We ran ωB97M-V/C-PCM//B3LYP-D4 on the aqueous cleavage of the Hf-O bond of Hf(OH)3-OY(OH)2(H2O) (a cluster model of doped or mixed HfO2) by HCl (3 further explicit waters, etchant at 1 mol/L, its parts already together, a path on which the metal first binds the new group) (remark: this method missed its lab check; includes the metal's uptake of water; the metal may hold too few waters; forms with a further bridge, which can be much lower, were left out) and found that its Gibbs free energy of the reactant complex relative to the separated reactants at 25 °C is -196.1 kJ mol⁻¹, its relative Gibbs energy of TS1 (Hf-Cl formation, 25 °C, separated reactants taken as zero) is -182.9 kJ mol⁻¹, its G(intermediate) − G(separated reactants) at 25 °C (bond intact, new non-aqua ligand on the metal) is -206.7 kJ mol⁻¹, its G_rel(TS2) at 25 °C (Hf–O bond rupture, isolated reactants = 0) is -119.1 kJ mol⁻¹ and its G(product complex) − G(separated reactants) at 25 °C is -123.3 kJ mol⁻¹.

We ran PBE0-D3(BJ)/SMD//B3LYP-D4 on Si–Ge bond oxidation by peracetic acid in water (SiH(SiH3)2–GeH3 cluster model of SiGe) (3 further explicit waters, etchant at 1 mol/L, one-step oxidation) (remark: this method missed its lab check) and found that its Gibbs free energy of the reactant complex relative to the separated reactants at 25 °C is 20.7 kJ mol⁻¹, its Gibbs energy of the transition state relative to the separated reactants (Si-O forms, Ge-O forms, Si-Ge breaks, O-O breaks and 2 H transfers, 25 °C) is 114.1 kJ/mol and its G(product complex) − G(separated reactants) at 25 °C is -370.3 kJ mol⁻¹.

When aqueous-phase Si–N bond breaking by H3PO4 in silicon nitride modeled by the SiF3-NHSiH3 cluster (3 further explicit waters, etchant at 1 mol/L, associative path) is calculated with ωB97M-V/SMD//B3LYP-D4 (remark: this method missed its lab check), the Gibbs free energy of the reactant complex relative to the separated reactants at 25 °C is 26.3 kJ mol⁻¹, the relative Gibbs energy of TS1 (Si-O formation, 25 °C, separated reactants taken as zero) is 29.7 kJ mol⁻¹, the Gibbs free energy at 25 °C of adduct intermediate Int1 referenced to the infinitely separated reactants is 12.2 kJ mol⁻¹, the Gibbs free energy change from the isolated reactants to the second transition state (hydrogen transfer) at 25 °C is 23.0 kJ mol⁻¹, the G_rel of intermediate 2 (adduct, 25 °C, reference: reactants at infinite separation) is -12.1 kJ mol⁻¹ and the Gibbs free energy of TS3 (Si-O bond formation) relative to the separated reactants at 25 °C is 6.9 kJ mol⁻¹.

We ran ωB97M-V/C-PCM//B3LYP-D4 on Si(SiH3)(OH)2-SiH3 + H2O (F⁻-assisted aqueous Si–Si cleavage, Si cluster model) (3 further explicit waters, etchant at 1 mol/L, associative path) (remark: this method missed its lab check) and found that its Gibbs free energy of the reactant complex relative to the separated reactants at 25 °C is 5.6 kJ mol⁻¹, its activation free energy ΔG‡ from the isolated reactants to TS1 at 25 °C (H transfer with formation of the Si-O bond) is 65.9 kJ mol⁻¹, its Gibbs free energy at 25 °C of adduct intermediate Int1 referenced to the infinitely separated reactants is 55.2 kJ mol⁻¹, its relative Gibbs energy of TS2 (Si-Si cleavage, 25 °C, separated reactants = 0) is 53.8 kJ mol⁻¹, its ΔG(IM2) relative to isolated reactants (bond cleaved, new group on central atom, T = 25 °C) is 33.6 kJ mol⁻¹ and its Gibbs free energy of TS3 (2 H transfers) relative to the separated reactants at 25 °C is 35.5 kJ mol⁻¹.

We ran PBE0-D3(BJ)/SMD//B3LYP-D4 on the aqueous cleavage of the Sn-O bond of Sn(OH)3-OSn(OH)3 (a cluster model of SnO2) by F⁻ (no further explicit waters, etchant at 1 mol/L, a path on which the metal first binds the new group) (remark: this method missed its lab check; includes the metal's uptake of water; the metal may hold too few waters; with so few waters the separated reactants lie too high, so the etchant seems too reactive; forms with a further bridge, which can be much lower, were left out) and found that its Gibbs free energy of the reactant complex relative to the separated reactants at 25 °C is -53.1 kJ mol⁻¹, its G(intermediate) − G(separated reactants) at 25 °C (bond intact, new non-aqua ligand on the metal) is -111.3 kJ mol⁻¹, its G_rel(TS2) at 25 °C (Sn–O bond rupture, isolated reactants = 0) is -10.1 kJ mol⁻¹ and its G(product complex) − G(separated reactants) at 25 °C is -19.7 kJ mol⁻¹.

We ran ωB97M-V/SMD//B3LYP-D4 on aqueous-phase silicon–nitrogen bond hydrolysis assisted by HF in silicon nitride modeled as the Si(NH2)2F-NHSiH3 cluster (3 further explicit waters, etchant at 1 mol/L, associative path) (remark: this method missed its lab check) and found that its Gibbs free energy of the reactant complex relative to the separated reactants at 25 °C is 16.7 kJ mol⁻¹, its relative Gibbs energy of TS1 (Si-O formation, 25 °C, separated reactants taken as zero) is 28.9 kJ mol⁻¹, its Gibbs free energy at 25 °C of adduct intermediate Int1 referenced to the infinitely separated reactants is -2.1 kJ mol⁻¹, its ΔG‡ of TS2 (3 H transfers) measured from the separated reactants at 25 °C is 24.7 kJ mol⁻¹, its G_rel of intermediate 2 (adduct, 25 °C, reference: reactants at infinite separation) is -19.3 kJ mol⁻¹ and its Gibbs free energy of TS3 (2 H transfers) relative to the separated reactants at 25 °C is -6.5 kJ mol⁻¹.

We ran ωB97M-V/C-PCM//B3LYP-D4 on the reaction Si(SiH3)2F-SiH3 + HF2⁻ (Si-Si cleavage, aqueous, Si cluster model) (3 further explicit waters, etchant at 1 mol/L, associative path) (remark: this method missed its lab check) and found that its Gibbs free energy of the reactant complex relative to the separated reactants at 25 °C is 22.2 kJ mol⁻¹, its ΔG(INT) vs. separated reactants (adduct, 25 °C) is 15.1 kJ mol⁻¹, its Gibbs energy of the second transition state relative to the separated reactants (Si-F forms, Si-Si breaks and 2 H transfers, 25 °C) is 76.5 kJ/mol and its G(product complex) − G(separated reactants) at 25 °C is -98.3 kJ mol⁻¹.

We ran LC-ωPBE-D3(BJ)/SMD//B3LYP-D4 on the aqueous cleavage of the Si-O bond of Si(CH3)2F-OSiH3 (a cluster model of a low-k organosilicate) by acid hydrolysis with H3O⁺ (3 further explicit waters, etchant at 1 mol/L, associative path) (remark: this method missed its lab check; probably too high, as the hydronium must stay beside the bond) and found that its Gibbs free energy of the reactant complex relative to the separated reactants at 25 °C is 34.9 kJ mol⁻¹, its ΔG_TS1 vs. isolated reactants (Si–O bond making plus 2 H transfers, T = 25 °C) is 100.1 kJ mol⁻¹ and its G(product complex) − G(separated reactants) at 25 °C is 56.3 kJ mol⁻¹.

When the aqueous cleavage of the Si-O bond of Si(OSi(OH)3)2F-OSi(OH)3 (a cluster model of SiO2) by OH⁻ (3 further explicit waters, etchant at 1 mol/L, associative path) is calculated with r2SCAN-D4/SMD//B3LYP-D4 (remark: this method missed its lab check), the Gibbs free energy of the reactant complex relative to the separated reactants at 25 °C is -62.1 kJ mol⁻¹, the activation free energy ΔG‡ from the isolated reactants to TS1 at 25 °C (H transfer with formation of the Si-O bond) is -4.1 kJ mol⁻¹, the ΔG(INT) vs. separated reactants (adduct, 25 °C) is -39.5 kJ mol⁻¹, the G_rel(TS2) at 25 °C (Si–O bond rupture, isolated reactants = 0) is -15.7 kJ mol⁻¹ and the G(product complex) − G(separated reactants) at 25 °C is -55.3 kJ mol⁻¹.

When the aqueous oxidation of the Si-Si bond of SiH(GeH3)2-SiH3 (a cluster model of SiGe) by peracetic acid (3 further explicit waters, etchant at 1 mol/L, one-step oxidation) is calculated with ωB97M-V/C-PCM//B3LYP-D4 (remark: this method missed its lab check), the Gibbs free energy of the reactant complex relative to the separated reactants at 25 °C is 36.6 kJ mol⁻¹, the Gibbs energy of the transition state relative to the separated reactants (2 Si-O bonds form, Si-Si breaks, O-O breaks and 2 H transfers, 25 °C) is 126.8 kJ/mol and the G(product complex) − G(separated reactants) at 25 °C is -450.6 kJ mol⁻¹.

We ran r2SCAN-D4/SMD//B3LYP-D4 on Sc–N bond cleavage in Sc(OH)2(H2O)-NHSc(OH)2(H2O) (a cluster model of ScN) by OH⁻ in aqueous solution (3 further explicit waters, etchant at 1 mol/L, hydrolysis) (remark: this method missed its lab check; includes the metal's uptake of water; the metal may hold too few waters; forms with a further bridge, which can be much lower, were left out) and found that its Gibbs free energy of the reactant complex relative to the separated reactants at 25 °C is -77.0 kJ mol⁻¹, its Gibbs energy of the transition state relative to the separated reactants (Sc-N breaks and H transfer, 25 °C) is -43.1 kJ/mol and its G(product complex) − G(separated reactants) at 25 °C is -115.9 kJ mol⁻¹.

We ran PBE0-D3(BJ)/SMD//B3LYP-D4 on the reaction of HBr with InCl2(H2O)–PH2 (model compound for InP) that cleaves the In–P linkage in aqueous solution (3 further explicit waters, etchant at 1 mol/L, its parts already together, a path on which the metal first binds the new group) (remark: this method missed its lab check; includes the metal's uptake of water; the metal may hold too few waters) and found that its Gibbs free energy of the reactant complex relative to the separated reactants at 25 °C is 10.1 kJ mol⁻¹, its relative Gibbs energy of TS1 (In-Br formation, 25 °C, separated reactants taken as zero) is 24.1 kJ mol⁻¹, its relative Gibbs energy of intermediate 1 (bond intact, new group other than H2O on the metal center, 25 °C, separated reactants = 0) is -20.8 kJ mol⁻¹, its Gibbs free energy change from the isolated reactants to the second transition state (hydrogen transfer) at 25 °C is 20.2 kJ mol⁻¹, its G(INT2) − G(separated reactants) at 25 °C (bond intact, new non-aqua ligand on the metal) is -12.2 kJ mol⁻¹ and its relative Gibbs energy of TS3 (In-P scission, 25 °C, separated reactants = 0) is -0.2 kJ mol⁻¹.

When the aqueous cleavage of the Si-N bond of Si(OH)2-NH in the ring Si(OH)2NH(SiH2NH)2 (a cluster model of silicon nitride) by water (3 further explicit waters, in pure water, direct path with no adduct) is calculated with r2SCAN-D4/SMD//B3LYP-D4 (remark: this method missed its lab check), the Gibbs free energy of the reactant complex relative to the separated reactants at 25 °C is 6.9 kJ mol⁻¹, the Gibbs free energy of the transition state (Si–O formation, Si–N cleavage, 3 H transfers) relative to the separated reactants at 25 °C is 84.3 kJ mol⁻¹ and the G(product complex) − G(separated reactants) at 25 °C is -32.9 kJ mol⁻¹.

We ran ωB97M-V/SMD//B3LYP-D4 on the aqueous oxidation of the Si-Ge bond of Si(OSiH3)3-GeH3 (a cluster model of SiGe under its native oxide) by peracetic acid (3 further explicit waters, etchant at 1 mol/L, multistep oxidation) (remark: this method missed its lab check) and found that its Gibbs free energy of the reactant complex relative to the separated reactants at 25 °C is 25.0 kJ mol⁻¹, its ΔG(INT) vs. separated reactants (adduct, 25 °C) is 75.0 kJ mol⁻¹, its Gibbs energy of the second transition state relative to the separated reactants (Ge-O forms, Si-Ge breaks, O-O breaks and 2 H transfers, 25 °C) is 86.4 kJ/mol and its G(product complex) − G(separated reactants) at 25 °C is -455.8 kJ mol⁻¹.

We ran r2SCAN-D4/SMD//B3LYP-D4 on aqueous Si–Ge scission in a SiH2(GeH3)-GeH3 cluster used to model SiGe (H2O as the attacking species, ethylenediamine as the promoter) (3 further explicit waters, etchant at 1 mol/L, associative path) (remark: this method missed its lab check) and found that its Gibbs free energy of the reactant complex relative to the separated reactants at 25 °C is 25.2 kJ mol⁻¹, its relative Gibbs energy of TS1 (Si-O formation, 25 °C, separated reactants taken as zero) is 66.2 kJ mol⁻¹, its Gibbs free energy at 25 °C of adduct intermediate Int1 referenced to the infinitely separated reactants is 45.4 kJ mol⁻¹, its ΔG(IM2) relative to isolated reactants (bond cleaved, new group on central atom, T = 25 °C) is 30.7 kJ mol⁻¹, its ΔG‡ for H transfer via TS3 measured from the separated reactants at 25 °C is 35.5 kJ mol⁻¹ and its G(product complex) − G(separated reactants) at 25 °C is -31.0 kJ mol⁻¹.

We ran LC-ωPBE-D3(BJ)/SMD//B3LYP-D4 on the aqueous cleavage of the In-O bond of In(OH)2(H2O)-OGa(OH)2(H2O) (a cluster model of an oxide of In, Ga, Zn or Sn, such as IGZO or ITO) by HF with H3O⁺ (3 further explicit waters, etchant at 1 mol/L, its parts already together, a path on which the metal first binds the new group) (remark: this method missed its lab check; includes the metal's uptake of water; the metal may hold too few waters; forms with a further bridge, which can be much lower, were left out) and found that its Gibbs free energy of the reactant complex relative to the separated reactants at 25 °C is -110.8 kJ mol⁻¹, its relative Gibbs energy of TS1 (In-F formation, 25 °C, separated reactants taken as zero) is -75.2 kJ mol⁻¹, its G(intermediate) − G(separated reactants) at 25 °C (bond intact, new non-aqua ligand on the metal) is -120.0 kJ mol⁻¹, its G_rel(TS2) at 25 °C (In–O bond rupture, isolated reactants = 0) is -67.6 kJ mol⁻¹ and its G(product complex) − G(separated reactants) at 25 °C is -111.0 kJ mol⁻¹.